Computed values

- bare Mo(110) versus amorphous Si3N4 with 4.3 NH2 and 4.3 NH per nm², initial uptake of MoO2Cl2 after the inhibitor acetylacetone (enol) (100 Pa; a full layer wherever it stays), precursor pressure of 10 Pa: transition-state theory on r2SCAN+rVV10 (no better than guessing on published processes) (remark: this method missed its lab check on sticking probabilities; first steps on ideal surfaces, not a film's selectivity; one patch of a glass that a learned potential made; the limits are for a further step that takes 1 s or no time; the slab has a lower form; this approach missed its lab check on selectivity; uptake on Mo(110) is rough) lower bound on the base-10 logarithm of the uptake rate on Mo(110) relative to Si3N4 at 550 °C 15.1, upper bound of log_10(r_Mo(110)/r_Si3N4), r = uptake rate, at 550 °C 19.7